Simulation summary

Compound & System & Method & Calculated band gap [eV] \\
\hline
Co$_{3}$Si & thin film exposing the (100) face, ~8 Å thick, outermost Co replaced by Fe & HSE12s & 0.00 \\